{"compound": "AgCu2Ga", "space_group": "F-43m", "method": "DFT-PBEsol", "remark": "without LO-TO splitting", "top zone-centre optical mode [cm-1]": 191}
{"compound": "iron selenide (FeSe)", "system": "sheet", "method": "DFT-PBE", "remark": "doubtful; without LO-TO splitting", "top zone-centre optical mode [cm-1]": 328}
{"compound": "GeSi11", "space_group": "#146", "method": "DFT (LDA)", "remark": "without LO-TO splitting", "top zone-centre optical mode [cm-1]": 504}
{"compound": "Cd2AsI", "space_group": "#160", "method": "PBE+D3(BJ)", "remark": "without LO-TO splitting", "top zone-centre optical mode [cm-1]": 207}